Calculated properties

DFT (PBEsol) gives Co4Pd in P-3m1 an elastic constant C13 of 133.8 GPa, an elastic constant C33 of 409.4 GPa, an elastic constant C44 of 85.78 GPa, a largest spin moment on one atom of 1.780 μB, a Poisson's ratio (Hill average) of 0.302 and a longitudinal speed of sound in a polycrystal of 6.100 km/s.

DFT (PBEsol) gives SnZnO3 in R32 an elastic constant C13 of 110.7 GPa, an elastic constant C33 of 248.1 GPa, an elastic constant C44 of 52.57 GPa and a Poisson's ratio (Hill average) of 0.352.

DFT (PBEsol) predicts that AlPt2Y in R-3m has an elastic constant C13 of 85.04 GPa, an elastic constant C33 of 123.1 GPa, an elastic constant C44 of 41.27 GPa, a Poisson's ratio (Hill average) of 0.335, a longitudinal speed of sound in a polycrystal of 3.943 km/s and a transverse speed of sound in a polycrystal of 1.964 km/s.

vdW-DF2 gives ZnSiO3 in R3m an elastic constant C13 of 98.54 GPa, an elastic constant C33 of 378.6 GPa, an elastic constant C44 of 65.45 GPa and a Poisson's ratio (Hill average) of 0.361.

DFT (PBEsol) predicts that PtFeHf2Sb2 in I-42d has an elastic constant C13 of 101.4 GPa, an elastic constant C33 of 259.1 GPa, an elastic constant C44 of 74.13 GPa, a Poisson's ratio (Hill average) of 0.293, a longitudinal speed of sound in a polycrystal of 4.579 km/s and a transverse speed of sound in a polycrystal of 2.477 km/s.

DFT (PBEsol) gives Pd4Ni5 in I4/mmm an elastic constant C13 of 175.0 GPa, an elastic constant C33 of 289.8 GPa, an elastic constant C44 of 115.8 GPa, a largest spin moment on one atom of 0.789 μB, a Poisson's ratio (Hill average) of 0.324 and a longitudinal speed of sound in a polycrystal of 5.512 km/s.

DFT (PBEsol) gives BaCaAu2 in P4/mmm an elastic constant C13 of 35.56 GPa, an elastic constant C33 of 81.26 GPa, an elastic constant C44 of 18.54 GPa, a Poisson's ratio (Hill average) of 0.316, a longitudinal speed of sound in a polycrystal of 2.856 km/s and a transverse speed of sound in a polycrystal of 1.483 km/s.

optPBE-vdW predicts that AgCaSr in I4mm has an elastic constant C13 of 15.64 GPa, an elastic constant C33 of 37.24 GPa, an elastic constant C44 of 14.78 GPa, a Poisson's ratio (Hill average) of 0.290, a longitudinal speed of sound in a polycrystal of 3.199 km/s and a transverse speed of sound in a polycrystal of 1.740 km/s.

DFT (PBEsol) predicts that ordered Hf0.5Ti0.5Ni in R-3m has an elastic constant C13 of 111.5 GPa, an elastic constant C33 of 169.5 GPa, an elastic constant C44 of 48.11 GPa, a Poisson's ratio (Hill average) of 0.340, a longitudinal speed of sound in a polycrystal of 4.763 km/s and a transverse speed of sound in a polycrystal of 2.348 km/s.

DFT (PBEsol) predicts that AuPd2Hf in P4/mmm has an elastic constant C13 of 124.8 GPa, an elastic constant C33 of 333.8 GPa, an elastic constant C44 of 72.41 GPa and a Poisson's ratio (Hill average) of 0.351.

DFT (PBEsol) gives NiSc2Mg in P4/mmm an elastic constant C13 of 57.04 GPa, an elastic constant C33 of 58.58 GPa, an elastic constant C44 of 48.40 GPa, a Poisson's ratio (Hill average) of 0.310, a longitudinal speed of sound in a polycrystal of 5.200 km/s and a transverse speed of sound in a polycrystal of 2.731 km/s.

DFT (PBEsol) predicts that Mn4CaGe6 in I-42m has an elastic constant C13 of 84.93 GPa, an elastic constant C33 of 239.1 GPa, an elastic constant C44 of 67.16 GPa, a largest spin moment on one atom of 1.498 μB, a Poisson's ratio (Hill average) of 0.295 and a longitudinal speed of sound in a polycrystal of 5.551 km/s.

DFT (PBEsol) predicts that AlGa2Zr in I-4m2 has an elastic constant C13 of 48.04 GPa, an elastic constant C33 of 210.1 GPa, an elastic constant C44 of 86.07 GPa, a Poisson's ratio (Hill average) of 0.201, a longitudinal speed of sound in a polycrystal of 5.933 km/s and a transverse speed of sound in a polycrystal of 3.628 km/s.

DFT (PBEsol) gives PtZnLa2O6 in R-3 an elastic constant C13 of 121.6 GPa, an elastic constant C33 of 224.0 GPa, an elastic constant C44 of 54.77 GPa, a Poisson's ratio (Hill average) of 0.361, a longitudinal speed of sound in a polycrystal of 5.273 km/s and a transverse speed of sound in a polycrystal of 2.457 km/s.

DFT (PBEsol) gives YRhAu2 in I-4m2 an elastic constant C13 of 122.3 GPa, an elastic constant C33 of 205.0 GPa, an elastic constant C44 of 68.32 GPa, a Poisson's ratio (Hill average) of 0.334, a longitudinal speed of sound in a polycrystal of 4.029 km/s and a transverse speed of sound in a polycrystal of 2.014 km/s.

DFT (PBEsol) gives Ga2TiHf2 in P4/mbm an elastic constant C13 of 98.00 GPa, an elastic constant C33 of 180.0 GPa, an elastic constant C44 of 114.1 GPa, a largest spin moment on one atom of 0.491 μB, a Poisson's ratio (Hill average) of 0.240 and a longitudinal speed of sound in a polycrystal of 4.885 km/s.

DFT (PBEsol) gives FeMoTi2 in P4/mmm an elastic constant C13 of 134.2 GPa, an elastic constant C33 of 305.4 GPa, an elastic constant C44 of 64.15 GPa, a Poisson's ratio (Hill average) of 0.344, a longitudinal speed of sound in a polycrystal of 6.220 km/s and a transverse speed of sound in a polycrystal of 3.029 km/s.

DFT (PBEsol) gives MnNiSn in P63/mmc an elastic constant C13 of 56.25 GPa, an elastic constant C33 of 244.3 GPa, an elastic constant C44 of 39.86 GPa, a largest spin moment on one atom of 3.148 μB, a Poisson's ratio (Hill average) of 0.338 and a longitudinal speed of sound in a polycrystal of 4.665 km/s.

DFT (PBEsol) predicts that Ti2CAs in R-3m has an elastic constant C13 of 139.2 GPa, an elastic constant C33 of 211.7 GPa, an elastic constant C44 of 96.01 GPa, a Poisson's ratio (Hill average) of 0.381, a longitudinal speed of sound in a polycrystal of 6.328 km/s and a transverse speed of sound in a polycrystal of 2.778 km/s.

DFT (PBEsol) predicts that Zn5SSe3Te in R3m has an elastic constant C13 of 37.34 GPa, an elastic constant C33 of 116.9 GPa, an elastic constant C44 of 24.41 GPa, a Poisson's ratio (Hill average) of 0.304, a longitudinal speed of sound in a polycrystal of 4.375 km/s and a transverse speed of sound in a polycrystal of 2.321 km/s.

DFT (PBEsol) gives K2RbI3 in P-3m1 an elastic constant C13 of 9.64 GPa, an elastic constant C33 of 16.22 GPa, an elastic constant C44 of 9.60 GPa, a Poisson's ratio (Hill average) of 0.288, a longitudinal speed of sound in a polycrystal of 2.410 km/s and a transverse speed of sound in a polycrystal of 1.315 km/s.

DFT (PBEsol) predicts that Ag3Pt in R-3m has an elastic constant C13 of 101.4 GPa, an elastic constant C33 of 237.4 GPa, an elastic constant C44 of 32.50 GPa, a Poisson's ratio (Hill average) of 0.356, a longitudinal speed of sound in a polycrystal of 4.074 km/s and a transverse speed of sound in a polycrystal of 1.928 km/s.

r2SCAN meta-GGA gives Hg3Eu in P6_3/mmc (remark: not the ground state) an elastic constant C13 of 33.31 GPa, an elastic constant C33 of 71.98 GPa, an elastic constant C44 of 12.76 GPa, a largest spin moment on one atom of 6.946 μB, a Poisson's ratio (Hill average) of 0.387 and a longitudinal speed of sound in a polycrystal of 2.163 km/s.

DFT (PBEsol) gives MgY2CrB in P4/mmm an elastic constant C13 of 32.93 GPa, an elastic constant C33 of 159.2 GPa, an elastic constant C44 of 34.69 GPa, a largest spin moment on one atom of 2.100 μB, a Poisson's ratio (Hill average) of 0.247 and a longitudinal speed of sound in a polycrystal of 5.495 km/s.